Computed values

monoclinic ZrO2 in P21/c, Ir on Zr's site, in its lowest form at each charge by DFT-r2SCAN (remark: the spin is unsure; the supercell may bias an open shell's anisotropy; not checked against measurements) → lowest principal value of the elastic dipole (positive if it expands the crystal) (charge +1, Fermi level at the valence band top) -10.6 eV, middle principal value of the elastic dipole (positive if it expands the crystal) (charge +1, Fermi level at the valence band top) -1.5 eV, highest principal value of the elastic dipole (positive if it expands the crystal) (charge +1, Fermi level at the valence band top) 5.3 eV
cubic Y2O3 in Ia-3, cubic, substitutional F on the O site paired with substitutional F on the O site (F(O)–F(O)), in its lowest form at each charge by DFT-r2SCAN (remark: the supercell may bias an open shell's anisotropy; not checked against measurements) → lowest principal value of the elastic dipole (positive if it expands the crystal) (charge -1, Fermi level at the valence band top) 7.7 eV, middle principal value of the elastic dipole (positive if it expands the crystal) (charge -1, Fermi level at the valence band top) 9.7 eV, highest principal value of the elastic dipole (positive if it expands the crystal) (charge -1, Fermi level at the valence band top) 10.7 eV
β-Si3N4, Si monovacancy paired with substitutional Ge on the Si site (V(Si)–Ge(Si)), in its lowest form at each charge by DFT-HSE06 (remark: not checked against measurements) → lowest principal value of the elastic dipole (positive if it expands the crystal) (charge -2, Fermi level at the valence band top) -5.5 eV, middle principal value of the elastic dipole (positive if it expands the crystal) (charge -2, Fermi level at the valence band top) 6.9 eV, highest principal value of the elastic dipole (positive if it expands the crystal) (charge -2, Fermi level at the valence band top) 11.0 eV
alpha-Ti in P63/mmc, interstitial N, in the lowest form on its migration path by DFT-PBEsol (remark: this method missed its lab check) → lowest principal value of the elastic dipole (positive if it expands the crystal) 3.1 eV, middle principal value of the elastic dipole (positive if it expands the crystal) 3.1 eV, highest principal value of the elastic dipole (positive if it expands the crystal) 4.6 eV
4H-SiC in P6_3mc, hexagonal, Mo interstitial (Mo(i)), in its lowest form at each charge by DFT-r2SCAN (remark: not checked against measurements) → lowest principal value of the elastic dipole (positive if it expands the crystal) (charge +1, Fermi level at the valence band top) 11.4 eV, middle principal value of the elastic dipole (positive if it expands the crystal) (charge +1, Fermi level at the valence band top) 26.6 eV, highest principal value of the elastic dipole (positive if it expands the crystal) (charge +1, Fermi level at the valence band top) 26.6 eV
rutile SnO2 in P4_2/mnm, tetragonal, H interstitial paired with substitutional Ga on the Sn site (H(i)–Ga(Sn)), in its lowest form at each charge by DFT-r2SCAN (remark: not checked against measurements) → lowest principal value of the elastic dipole (positive if it expands the crystal) (charge 0) -9.0 eV, middle principal value of the elastic dipole (positive if it expands the crystal) (charge 0) -6.6 eV, highest principal value of the elastic dipole (positive if it expands the crystal) (charge 0) 4.2 eV
corundum (Al2O3), substitutional Mg on the Al site paired with substitutional F on the O site (Mg(Al)–F(O)), in its lowest form at each charge by DFT-HSE06 (remark: the pair may not be bound; not checked against measurements) → lowest principal value of the elastic dipole (positive if it expands the crystal) (charge -2, Fermi level at the valence band top) 4.7 eV, middle principal value of the elastic dipole (positive if it expands the crystal) (charge -2, Fermi level at the valence band top) 24.8 eV, highest principal value of the elastic dipole (positive if it expands the crystal) (charge -2, Fermi level at the valence band top) 27.5 eV
InGaZnO4 in P2/m, monoclinic, In monovacancy paired with substitutional W on the In site (V(In)–W(In)), with its cations ordered, in its lowest form at each charge by DD-r²SCAN (remark: the supercell may bias an open shell's anisotropy; not checked against measurements) → lowest principal value of the elastic dipole (positive if it expands the crystal) (charge -1, Fermi level at the valence band top) -6.1 eV, middle principal value of the elastic dipole (positive if it expands the crystal) (charge -1, Fermi level at the valence band top) -5.2 eV, highest principal value of the elastic dipole (positive if it expands the crystal) (charge -1, Fermi level at the valence band top) 0.7 eV
wurtzite BeO in P6_3mc, hexagonal, F interstitial (F(i)), in the lowest form on its migration path by DFT-PBEsol (remark: a rival form or path lies close; not checked against measurements) → lowest principal value of the elastic dipole (positive if it expands the crystal) (charge -1, Fermi level at the valence band top) 15.6 eV, middle principal value of the elastic dipole (positive if it expands the crystal) (charge -1, Fermi level at the valence band top) 19.1 eV, highest principal value of the elastic dipole (positive if it expands the crystal) (charge -1, Fermi level at the valence band top) 19.1 eV
alpha-quartz SiO2 in P3221, F on O's site next to interstitial H, in its lowest form at each charge by DFT-HSE06 (remark: not checked against measurements) → lowest principal value of the elastic dipole (positive if it expands the crystal) (charge 0) 1.5 eV, middle principal value of the elastic dipole (positive if it expands the crystal) (charge 0) 5.2 eV, highest principal value of the elastic dipole (positive if it expands the crystal) (charge 0) 9.1 eV
HfO2 in Pca2_1, orthorhombic, substitutional Ti on the Hf site (Ti(Hf)), in its lowest form at each charge by DFT-r2SCAN (remark: the supercell may bias an open shell's anisotropy; not checked against measurements) → lowest principal value of the elastic dipole (positive if it expands the crystal) (charge -1, Fermi level at the valence band top) -3.1 eV, middle principal value of the elastic dipole (positive if it expands the crystal) (charge -1, Fermi level at the valence band top) -1.9 eV, highest principal value of the elastic dipole (positive if it expands the crystal) (charge -1, Fermi level at the valence band top) 0.3 eV
c-Si, Fe interstitial (Fe(i)), in its lowest form at each charge by DFT-HSE06 → lowest principal value of the elastic dipole (positive if it expands the crystal) (charge +1, Fermi level at the valence band top) 3.0 eV, middle principal value of the elastic dipole (positive if it expands the crystal) (charge +1, Fermi level at the valence band top) 3.0 eV, highest principal value of the elastic dipole (positive if it expands the crystal) (charge +1, Fermi level at the valence band top) 4.2 eV
Si2N2O in Cmc21, vacancy of N next to interstitial H, in its lowest form at each charge by DD-r²SCAN (remark: not checked against measurements) → lowest principal value of the elastic dipole (positive if it expands the crystal) (charge -2, Fermi level at the valence band top) -12.9 eV, middle principal value of the elastic dipole (positive if it expands the crystal) (charge -2, Fermi level at the valence band top) 11.1 eV, highest principal value of the elastic dipole (positive if it expands the crystal) (charge -2, Fermi level at the valence band top) 18.6 eV
bixbyite In2O3, O interstitial paired with the H interstitial (O(i)–H(i)), in its lowest form at each charge by DFT-HSE06 (remark: the pair may not be bound; the supercell may bias an open shell's anisotropy; not checked against measurements) → lowest principal value of the elastic dipole (positive if it expands the crystal) (charge +2, Fermi level at the valence band top) 11.6 eV, middle principal value of the elastic dipole (positive if it expands the crystal) (charge +2, Fermi level at the valence band top) 14.6 eV, highest principal value of the elastic dipole (positive if it expands the crystal) (charge +2, Fermi level at the valence band top) 19.2 eV
β-Ga2O3 in C2/m, monoclinic, H interstitial paired with substitutional F on the O site (H(i)–F(O)), in its lowest form at each charge by DFT-r2SCAN (remark: not checked against measurements) → lowest principal value of the elastic dipole (positive if it expands the crystal) (charge 0) 3.3 eV, middle principal value of the elastic dipole (positive if it expands the crystal) (charge 0) 8.2 eV, highest principal value of the elastic dipole (positive if it expands the crystal) (charge 0) 12.4 eV
B20 CoSi in P2_13, cubic, substitutional Au on the Co site (Au(Co)) by RPBE (remark: not checked against measurements) → lowest principal value of the elastic dipole (positive if it expands the crystal) 11.8 eV, middle principal value of the elastic dipole (positive if it expands the crystal) 11.8 eV, highest principal value of the elastic dipole (positive if it expands the crystal) 15.1 eV
cubic Sc2O3 in Ia-3, Cl on O's site next to a vacancy of O, in the lowest form on its migration path by DFT-HSE06 (remark: a rival form or path lies close; not checked against measurements) → lowest principal value of the elastic dipole (positive if it expands the crystal) (charge +3, Fermi level at the valence band top) 7.7 eV, middle principal value of the elastic dipole (positive if it expands the crystal) (charge +3, Fermi level at the valence band top) 18.0 eV, highest principal value of the elastic dipole (positive if it expands the crystal) (charge +3, Fermi level at the valence band top) 20.4 eV
Al in Fm-3m, cubic, monovacancy paired with substitutional Mg (V(Al)–Mg(Al)), in the lowest form on its migration path by RPBE (remark: a rival form or path lies close; the same calculation in PBEsol missed its lab check) → lowest principal value of the elastic dipole (positive if it expands the crystal) 0.4 eV, middle principal value of the elastic dipole (positive if it expands the crystal) 0.4 eV, highest principal value of the elastic dipole (positive if it expands the crystal) 0.5 eV
ZB GaAs, H interstitial paired with an As monovacancy (H(i)–V(As)), in its lowest form at each charge by DD-r²SCAN → lowest principal value of the elastic dipole (positive if it expands the crystal) (charge +2, Fermi level at the valence band top) 4.6 eV, middle principal value of the elastic dipole (positive if it expands the crystal) (charge +2, Fermi level at the valence band top) 6.1 eV, highest principal value of the elastic dipole (positive if it expands the crystal) (charge +2, Fermi level at the valence band top) 6.1 eV
ordered Hf0.5Zr0.5O2 in Pc, monoclinic, H interstitial paired with substitutional C on the O site (H(i)–C(O)), an ordered alloy, in its lowest form at each charge by DD-r²SCAN (remark: not checked against measurements) → lowest principal value of the elastic dipole (positive if it expands the crystal) (charge -1, Fermi level at the valence band top) 6.4 eV, middle principal value of the elastic dipole (positive if it expands the crystal) (charge -1, Fermi level at the valence band top) 10.9 eV, highest principal value of the elastic dipole (positive if it expands the crystal) (charge -1, Fermi level at the valence band top) 14.3 eV
MgO in Fm-3m, cubic, substitutional Zr on the Mg site (Zr(Mg)), in its lowest form at each charge by DD-r²SCAN (remark: the supercell may bias an open shell's anisotropy; not checked against measurements) → lowest principal value of the elastic dipole (positive if it expands the crystal) (charge 0) 11.1 eV, middle principal value of the elastic dipole (positive if it expands the crystal) (charge 0) 11.1 eV, highest principal value of the elastic dipole (positive if it expands the crystal) (charge 0) 14.1 eV
w-AlN, N antisite on the Al site (N(Al)), in its lowest form at each charge by DD-r²SCAN (remark: not checked against measurements) → lowest principal value of the elastic dipole (positive if it expands the crystal) (charge +2, Fermi level at the valence band top) -21.3 eV, middle principal value of the elastic dipole (positive if it expands the crystal) (charge +2, Fermi level at the valence band top) -21.3 eV, highest principal value of the elastic dipole (positive if it expands the crystal) (charge +2, Fermi level at the valence band top) -2.4 eV
θ-TaN, substitutional Fe on the Ta site (Fe(Ta)) by RPBE (remark: not checked against measurements) → lowest principal value of the elastic dipole (positive if it expands the crystal) -11.0 eV, middle principal value of the elastic dipole (positive if it expands the crystal) -3.2 eV, highest principal value of the elastic dipole (positive if it expands the crystal) -3.2 eV
anatase TiO2 in I41/amd, Ni on Ti's site, in its lowest form at each charge by DFT-HSE06 (remark: the supercell may bias an open shell's anisotropy; not checked against measurements) → lowest principal value of the elastic dipole (positive if it expands the crystal) (charge -1, Fermi level at the valence band top) -5.0 eV, middle principal value of the elastic dipole (positive if it expands the crystal) (charge -1, Fermi level at the valence band top) 2.0 eV, highest principal value of the elastic dipole (positive if it expands the crystal) (charge -1, Fermi level at the valence band top) 2.0 eV